Computed values

lutetium manganese gallium carbide LuMn$_2$Ga$_2$C (space group P4/mmm) | r2SCAN meta-GGA | net magnetization: 0.00 μB/atom